Simulation summary

formula	symmetry	method	mean atomic volume [A^3/atom]
LuIrZnSn	F-43m	r2SCAN	18.1